Computed values

zinc-blende SiC, Co dopant on a C site (Co_C), q = +2, S = 1/2, Co displaced into an interstitial-vacancy-like configuration, defect density 1e20 cm⁻³, without electron-phonon scattering by PBEsol (partly with r²SCAN force constants) + T-matrix and Boltzmann transport (remark: the same calculation in r2SCAN missed its lab check on dopants that give free carriers; the defect's scattering is probably a little low; leaves out scattering by the defect's spin or reorientation; from a small supercell, whose images affect the defect strongly; the force constants are rough; sensitive to a small gap between the defect's levels) => average phonon-defect relaxation rate 1/τ at 2 THz, force-constant change only 0.77 ns⁻¹, average phonon-defect relaxation rate 1/τ at 3 THz, force-constant change only 5.6 ns⁻¹, average phonon-defect relaxation rate 1/τ at 4 THz, force-constant change only 36 ns⁻¹, average phonon-defect relaxation rate 1/τ at 6 THz, force-constant change only 210 ns⁻¹, average phonon-defect relaxation rate 1/τ at 8 THz, force-constant change only 180 ns⁻¹, average phonon-defect relaxation rate 1/τ at 12 THz, force-constant change only 150 ns⁻¹